crystal; symmetry; method; density [g/cc]; ⟨dNN⟩ [Å]; a [Å]; lattice parameter c [Å]; average distance from Co to its 4 nearest neighbors [Å]
Co(dca)2; P42/mnm; r2SCAN+rVV10; 1.993; 1.272; 6.537; 7.448; 2.052